When Ag2InAlTe4 (I-4) is calculated with r2SCAN+rVV10 shifted to the HSE06 gap, the calculated absorption onset energy minus bandgap is 0.10 eV, the photon energy at which the direct absorption coefficient reaches 10 μm⁻¹ is 2.38 eV, the direct-transition absorption coefficient α(589 nm) is 5.0 per μm and the ideal solar cell efficiency for a 0.5 μm thick absorber with direct absorption only is 28.2 %. When LaRhAu (Pmma) is calculated with r2SCAN meta-GGA, the reflectance at 450 nm is 50 %, the reflectance at 550 nm is 57 %, the reflectance at 633 nm is 52 % and the reflectance at 650 nm is 52 %. We ran r2SCAN meta-GGA on TiCu6Zn (C2/m) and found that its G-modulus is 55.5 GPa, its Young's modulus is 149 GPa, its Poisson's ratio σ is 0.34, its ρ is 8.37 g cm⁻³, its modulus of hydrostatic compression is 153 GPa and its universal anisotropy index A^U is 2.2. We ran r2SCAN meta-GGA on Nb2RuGa3 (P6_3/mmc) and found that its unscreened free-carrier plasma energy ħω_p is 3.30 eV, its smallest principal Drude plasma energy ħω_p is 3.19 eV, its lowest plasmon energy is 18.82 eV, its solar absorptance at zero transmittance is 44 %, its luminous transmittance of a 10 nm thick film is 21 % and its width of the hyperbolic region is 0.00 eV. When Li2SnGeBr6 (R3) is calculated with r2SCAN+rVV10, the tin 5s occupation number per atom is 1.9, the band center ε_5s − E_VBM of occupied Sn states is -4.80 eV, the tin 5p occupation number per atom is 1.5, the germanium 4s occupation number per atom is 1.9, the band center ε_4s − E_VBM of occupied Ge states is -6.09 eV and the germanium 4p occupation number per atom is 1.7. When Sc2Fe2Si2C (C2/m) is calculated with r2SCAN meta-GGA, the G-modulus is 89.9 GPa, the Young's modulus is 225 GPa, the Poisson's ratio σ is 0.25, the ρ is 4.71 g cm⁻³, the modulus of hydrostatic compression is 151 GPa and the universal anisotropy index A^U is 0.36. We ran r2SCAN shifted to the HSE06 gap on Rb3CuGe4 (Pmmn) and found that its calculated absorption onset energy minus bandgap is 0.27 eV, its photon energy at which the direct absorption coefficient reaches 10 μm⁻¹ is 1.77 eV and its ideal solar cell efficiency for a 0.5 μm thick absorber with direct absorption only is 23.3 %. We ran r2SCAN+rVV10 on C26H22O10 (P-1) and found that its effective mass of holes at an angle of 6° to [110] is 3.2 mₑ and its effective mass of holes at an angle of 25° to [1−10] is 12 mₑ. When KLaPuBr6 (P-31c) is calculated with r2SCAN+U, the magnetic moment at the La site is 0.06 Bohr magnetons and the magnetic moment at the Pu site is 5.53 Bohr magnetons. We ran r2SCAN meta-GGA on Nb4InGaC2 (P-6m2) and found that its elastic stiffness constant C11 is 311 GPa, its elastic stiffness constant C12 is 84.5 GPa, its elastic stiffness constant C13 is 130 GPa, its elastic stiffness constant C33 is 287 GPa and its elastic stiffness constant C44 is 123 GPa. When La2Pd3PtGa2 (P3m1) is calculated with r2SCAN meta-GGA, the wavelength of the reflectance dip is 520 nm and the R_min at the reflectivity dip is 37 %. When NaMg2AlF8 (Cmmm) is calculated with r2SCAN meta-GGA, the E_hull is 32 meV per atom, the cohesion energy is 4.95 eV/atom and the ρ is 3.15 g cm⁻³. We ran r2SCAN+U on Ba2UMoO6 (Fm-3m) and found that its magnitude of e²qQ/h at the Mo site is 0.019 MHz, its highest-frequency Mo NQR line is 0.006 MHz, its zz component of the O electric-field-gradient tensor in its principal axis system is 1.82 ×10²¹ V/m², its asymmetry parameter of the electric field gradient at O is 0.00, its magnitude of e²qQ/h at the O site is 1.13 MHz and its highest-frequency O NQR line is 0.338 MHz. When Ag5Au12Ga2 (C2/m) is calculated with r2SCAN meta-GGA, the Fermi-level density of states is 0.24 per eV per atom. When FePd12Pt3 (P4/mmm) is calculated with r2SCAN meta-GGA, the cell volume per atom is 14.9 Å3/atom. We ran r2SCAN+rVV10 shifted to the HSE06 gap on KCaAlTe3 (Cmcm) and found that its n(0) is 2.36, its high-frequency dielectric constant ε_∞ is 5.55, its index of refraction at 589 nm is 2.54, its birefringence in the long-wavelength limit is 0.063, its Δn(589 nm) is 0.071 and its photon energy at which the direct absorption coefficient reaches 1 μm⁻¹ is 2.51 eV. When AgTiTe3 (P2_1/m) is calculated with HSE06 hybrid DFT, the calculated band gap with SOC is 0.00 eV. We ran r2SCAN meta-GGA on Ir5Pt (Cmmm) and found that its plasma frequency is 8.07 eV, its root-mean-square Fermi velocity is 6.16 ×10⁵ m/s, its product of electrical resistivity ρ and carrier mean free path λ is 4.99 ×10⁻¹⁶ Ω m², its ħω_p,min is 7.44 eV, its maximum plasma frequency is 8.56 eV and its resistivity × MFP along the best axis is 4.55 ×10⁻¹⁶ Ω m². We ran r2SCAN meta-GGA on YZrIrO6 (P-31c) and found that its zz component of the Y electric-field-gradient tensor in its principal axis system is 3.38 ×10²¹ V/m², its asymmetry parameter of the electric field gradient at Y is 0.63, its zz component of the Zr electric-field-gradient tensor in its principal axis system is 5.27 ×10²¹ V/m², its asymmetry parameter of the electric field gradient at Zr is 0.71, its magnitude of e²qQ/h at the Zr site is 22.4 MHz and its highest-frequency Zr NQR line is 6.22 MHz. When RbLaCdTe3 (Cmcm) is calculated with r2SCAN+rVV10, the zz component of the Rb electric-field-gradient tensor in its principal axis system is 0.63 ×10²¹ V/m², the asymmetry parameter of the electric field gradient at Rb is 0.42, the magnitude of e²qQ/h at the Rb site is 2.05 MHz, the highest-frequency Rb NQR line is 1.05 MHz, the zz component of the La electric-field-gradient tensor in its principal axis system is 5.00 ×10²¹ V/m² and the asymmetry parameter of the electric field gradient at La is 0.14. When La2AgAl (Pmm2) is calculated with r2SCAN meta-GGA, the PDOS(E_F) of lanthanum 5d orbitals per eV per atom of La is 0.98, the PDOS(E_F) of lanthanum 4f orbitals per eV per atom of La is 0.13, the PDOS(E_F) of silver 4d orbitals per eV per atom of Ag is 0.087 and the PDOS(E_F) of aluminum 3p orbitals per eV per atom of Al is 0.52. When Pd2Pt5Ag (Pbam) is calculated with r2SCAN meta-GGA, the avg. Im ε_inter for λ from 800 to 2500 nm is 72. We ran r2SCAN meta-GGA on TaNb2Pd (Cmmm) and found that its (ρλ)_max (worst transport axis) is 12.7 ×10⁻¹⁶ Ω m². When quaternary Heusler VFeCoAl is calculated with r2SCAN meta-GGA, the elastic stiffness constant C11 is 318 GPa, the elastic stiffness constant C12 is 113 GPa and the elastic stiffness constant C44 is 142 GPa.